First-principles data

[r²SCAN+SOC] NaRh3B [P6/mmm]: ΔE_f = -0.09 eV per atom
[HSE06] In2Al2NSb3 [P3m1]: ΔE_f = 0.07 eV per atom
[LDA] Mg2ZrZn6 [P6/mmm]: ΔE_f = -0.18 eV per atom
[optPBE-vdW] MgV2Cl6 [C2/m] (remark: not the ground state): ΔE_f = -1.64 eV per atom